With DFT-r2SCAN, we obtain for FeNb8 (Fmmm, #69) a r2SCAN pairing gap variation over the Fermi surface, with spin-orbit correction if any of 34 %, a clean-limit London penetration depth (r2SCAN, with any spin-orbit correction) of 49 nm, a coherence length ξ of the defect-free superconductor from r2SCAN, with any correction for spin-orbit interaction of 68 nm, an electron–phonon coupling constant times mean square phonon energy (r2SCAN, including any spin–orbit correction) of 259 meV² and an electron-phonon-coupling-weighted log-average phonon energy of 15.8 meV.